La2W4PbSiGe2C2 (I4mm)
functional: DFT (PBEsol)
DOS within ~0.4 eV of E_F: 0.487 states/eV per atom
arithmetic mean of the Voigt and Reuss shear moduli: 94.49 GPa
E_VRH: 238.6 GPa
C11: 325.4 GPa
C12: 138.2 GPa
C13: 93.04 GPa

delta-CuTi
functional: OFR2
remark: doubtful: the cells may be in different spin or electronic states, so their differences needn't come from the stated change
DOS within ~0.4 eV of E_F: 1.169 states/eV per atom